Crystal; Case; Theory; Remark; Result
In-Ga-Zn oxide (amorphous, 2:3:1 metal atomic ratio); O atom (bonded to 2 Ga and 1 Zn at 1.83 to 1.99 Å), defect-free, quenched sample 5; HSE06 on r²SCAN geometries; "such values missed their lab check; a learned potential made the glass"; C_Q(¹⁷O) -3.30 MHz
amorphous In-Zn oxide (In:Zn = 5:1); "O atom (bonded to 4 In; 3.35 Å from the defect) at an O vacancy (charge 0; the missing O was bonded to 3 In; nearest metals In at 1.8 Å, In at 1.9 Å, In at 2.2 Å, Zn at 3.4 Å and Zn at 3.5 Å)"; r2SCAN meta-GGA; "such values missed their lab check; a learned potential made the glass; it may ionize in a larger cell; includes a lasting rearrangement of the glass"; "C_Q(¹⁷O) 3.01 MHz; quadrupolar asymmetry 0.26"
amorphous In-Ga-Zn oxide (In:Ga:Zn = 4:1:1); "O atom (bonded to 2 In and 2 Ga; 2.78 Å from the defect) at an O vacancy with one H 4.0 Å away (charge -1; as H on metal; the missing O was bonded to 4 In; the metals nearest to the vacant site are In at 1.7 Å, In at 1.9 Å, In at 2.0 Å, Zn at 3.7 Å and Ga at 3.8 Å)"; HSE06 on r²SCAN geometries; "such values missed their lab check; a learned potential made the glass; metals trap two of the electrons, and in HSE06 such forms are almost never as stable as charge +1"; C_Q(¹⁷O) 4.41 MHz
amorphous oxide of Ga and Zn in the atomic ratio 1:5; "O atom (bonded to 4 Zn; 3.83 Å from the defect) at an O vacancy holding two H (charge +2; as one H on metal and a hydroxyl; the missing O was bonded to 1 Ga and 3 Zn; nearest metals Ga at 1.8 Å, Zn at 1.9 Å, Zn at 2.5 Å, Ga at 3.2 Å and Zn at 3.2 Å)"; LAK on r²SCAN geometries; "such values missed their lab check; a learned potential made the glass"; C_Q(¹⁷O) 1.70 MHz
amorphous oxide of In and Zn in the atomic ratio 1:5; O atom (bonded to 4 Zn at 1.95 to 2.07 Å), defect-free, quenched sample 5; r2SCAN meta-GGA; "such values missed their lab check; a learned potential made the glass"; "C_Q(¹⁷O) 0.93 MHz; quadrupolar asymmetry 0.57"
a-In2O3; O atom (bonded to 4 In at 2.14 to 2.21 Å), defect-free, quenched sample 5; HSE06 on r²SCAN geometries; "such values missed their lab check; a learned potential made the glass"; C_Q(¹⁷O) 1.55 MHz
amorphous oxide of In and Zn in the atomic ratio 1:2; "O atom (bonded to 1 In and 3 Zn; 3.16 Å from the defect) at interstitial H (charge +1; as a hydroxyl; nearest metals Zn at 2.3 Å, In at 2.5 Å, In at 2.6 Å, In at 2.8 Å and In at 2.9 Å)"; HSE06 on r²SCAN geometries; "such values missed their lab check; a learned potential made the glass"; C_Q(¹⁷O) 2.81 MHz
In-Ga-Zn oxide (amorphous, 1:2:1 metal atomic ratio); "O atom (bonded to 1 In, 1 Ga and 2 Zn; to 1 In, 1 Ga and 1 Zn without the defect; 2.92 Å from the defect) at an O vacancy holding two H (charge +2; as one H on metal and a hydroxyl; the missing O was bonded to 2 Ga and 1 Zn; nearest metals Ga at 1.6 Å, Zn at 2.7 Å, Ga at 2.8 Å, Ga at 2.8 Å and Ga at 3.1 Å)"; HSE06 on r²SCAN geometries; "such values missed their lab check; a learned potential made the glass"; C_Q(¹⁷O) -2.93 MHz
a-Ga2O3; "O atom (bonded to 3 Ga; 3.16 Å from the defect) at interstitial H (charge +1; as a hydroxyl; nearest metals Ga at 2.5 Å, Ga at 2.5 Å, Ga at 2.6 Å, Ga at 2.8 Å and Ga at 2.8 Å)"; HSE06 on r²SCAN geometries; "such values missed their lab check; a learned potential made the glass"; C_Q(¹⁷O) 5.15 MHz
amorphous In-Ga-Zn oxide (In:Ga:Zn = 2:1:3); "O atom (bonded to 2 In and 2 Zn; 2.64 Å from the defect) at an O vacancy holding one H (charge +1; as H on metal; the missing O was bonded to 3 In and 1 Zn; nearest metals In at 2.0 Å, In at 2.1 Å, Zn at 2.5 Å, In at 2.6 Å and Zn at 3.2 Å)"; r2SCAN meta-GGA; "such values missed their lab check; a learned potential made the glass"; "C_Q(¹⁷O) -2.90 MHz; quadrupolar asymmetry 0.77"
amorphous In-Ga-Zn oxide (In:Ga:Zn = 3:1:1); "O atom (bonded to 4 In; 3.51 Å from the defect) at an O vacancy holding one H (charge -1; as H on metal; the missing O was bonded to 4 In; nearest metals In at 2.2 Å, In at 2.3 Å, In at 2.5 Å, In at 2.6 Å and Ga at 3.5 Å)"; LAK on r²SCAN geometries; "such values missed their lab check; a learned potential made the glass; it may ionize in a larger cell; metals trap two of the electrons, and in HSE06 such forms are almost never as stable as charge +1"; C_Q(¹⁷O) -1.87 MHz
amorphous oxide of Ga and Zn in the atomic ratio 5:1; "O atom (bonded to 3 Ga; 2.72 Å from the defect) at an O vacancy holding one H (charge +1; as H on metal; the missing O was bonded to 2 Ga and 1 Zn; nearest metals Ga at 1.6 Å, Zn at 2.3 Å, Ga at 2.8 Å, Ga at 2.8 Å and Ga at 3.2 Å)"; LAK on r²SCAN geometries; "such values missed their lab check; a learned potential made the glass"; C_Q(¹⁷O) 5.95 MHz
amorphous oxide of In and Zn in the atomic ratio 2:1; "O atom (bonded to 2 In and 2 Zn; 3.57 Å from the defect) at an O vacancy holding one H (charge -1; as H on metal; the missing O was bonded to 3 In; nearest metals In at 1.8 Å, In at 2.1 Å, In at 2.7 Å, In at 3.5 Å and In at 3.6 Å)"; LAK on r²SCAN geometries; "such values missed their lab check; a learned potential made the glass; it may ionize in a larger cell; metals trap two of the electrons, and in HSE06 such forms are almost never as stable as charge +1; the sign means little, as η is near 1"; C_Q(¹⁷O) -3.36 MHz
amorphous oxide of Ga and Zn in the atomic ratio 1:1; "O atom (bonded to 1 Ga and 2 Zn; 3.83 Å from the defect) at an O vacancy (charge 0; the missing O was bonded to 1 Ga and 2 Zn; nearest metals Ga at 1.4 Å, Zn at 1.5 Å, Zn at 1.8 Å, Ga at 3.3 Å and Ga at 3.4 Å)"; LAK on r²SCAN geometries; "such values missed their lab check; a learned potential made the glass"; C_Q(¹⁷O) 3.84 MHz
amorphous oxide of In and Ga in the atomic ratio 1:1; "O atom (bonded to 1 In and 2 Ga; 3.70 Å from the defect) at interstitial H (charge +1; as a hydroxyl; nearest metals Ga at 2.5 Å, In at 2.6 Å, In at 2.9 Å, Ga at 3.1 Å and Ga at 3.2 Å)"; r2SCAN meta-GGA; "such values missed their lab check; a learned potential made the glass"; "C_Q(¹⁷O) -6.03 MHz; quadrupolar asymmetry 0.61"
amorphous oxide of In and Ga in the atomic ratio 2:1; "O atom (bonded to 3 In and 1 Ga; 3.57 Å from the defect) at two interstitial H from a split H2 (charge 0; as one H on metal and a hydroxyl; the metals nearest to either H are In at 1.7 Å, Ga at 2.5 Å, In at 2.7 Å, In at 2.8 Å and In at 3.0 Å)"; LAK on r²SCAN geometries; "such values missed their lab check; a learned potential made the glass"; C_Q(¹⁷O) -3.25 MHz